First-principles data

The (100) surface of HfWTc2 (Fm-3m) was studied in r2SCAN meta-GGA, where its work function equals 3.51 eV.
The As_Se defect in C2N2Se (No. 64) was studied in r²SCAN+rVV10, against HSE06's band edges, where its defect's deepest level, from the nearer band edge equals 2.08 eV, its defect's donor level, below the conduction-band bottom equals 4.53 eV, its defect's acceptor level, above the valence-band top equals 2.75 eV, its defect's classical barrier to capture equals 5.65 eV and its peak energy of the acceptor's emission equals 2.48 eV.
La2TaN3 (No. 71) was studied in r2SCAN meta-GGA, where its formation energy equals -1.52 eV per atom.
Interstitial F in MgZn2S3 (Cmc21) was studied in the study of a defect (r²SCAN, against HSE06's band edges, with one trapped carrier's self-interaction removed), where its defect's formation energy in mid-gap, under the growth that favours it equals 1.49 eV and its interstitial's formation energy in mid-gap, from its element equals -2.59 eV.